Simulation summary

Compound; Case; Functional; Remark; Result
amorphous SiO2 with 4.1 OH/nm²; "band of the umbrella of CH3 bonded to C (mixed with the wag of CH2 bonded to C and O; 2 modes per cell) at the reacting site after the step O-H* + SiMe3(OEt) → O-SiMe2(OEt)* + CH4, supercell cross-section 1.5 nm²"; r2SCAN+rVV10; "such values missed their lab check in r2SCAN+rVV10; one small patch, and a learned potential made the glass; the product may have lower forms"; "intensity-weighted centroid of the harmonic frequencies 1400 cm-1; harmonic wavenumber after deuteration (H → D) 1185 cm-1"
Mo(110) (clean); "gain peak (mostly the rock of CH3 bonded to C; the lower in wavenumber of 2 such) in the infrared difference spectrum (after less before, reacting groups only, field normal to the surface, 20 cm-1 line width) of the step AlMe2(OiPr) → AlMe(OiPr)* + Me*, supercell cross-section 1.1 nm²"; r2SCAN+rVV10; "such values missed their lab check in r2SCAN+rVV10; the product may have lower forms"; harmonic frequency 1107 cm-1
(10-10) face of beta-Si3N4 carrying 4.5 NH2 sites and 4.5 NH sites per nm²; band of the symmetric N-H stretch of hydrogen-bonded NH2 bonded to Si (one mode per cell) at the reacting site after the step N-H* + HfCl4 → N-HfCl3* + HCl, supercell cross-section 1.3 nm²; rev-vdW-DF2; "such values missed their lab check in r2SCAN+rVV10; the product may have lower forms"; harmonic frequency 3342 cm-1
otherwise hydrogen-saturated 2×1 silicon (001) surface; band of the antisymmetric Ge-H stretch of GeH2 bonded to Ge and Si (one mode per cell) at the reacting site after the step Ge2H6(g) → Ge2H5* + H* (at the two atoms of one dimer (bare Si and bare Si)), supercell cross-section 2.4 nm²; rev-vdW-DF2; the product may have lower forms; harmonic frequency 2033 cm-1
ferroelectric orthorhombic hafnium(IV) oxide; complex of a H interstitial defect and Hf-site Ti, charge 0, C1 symmetry, local vibrational mode: the 3rd highest of 3, a bend or wag of H across its bond to O; RPBE at r2SCAN's lattice; may lie within the host's longitudinal optical band; harmonic vibrational frequency 783 cm-1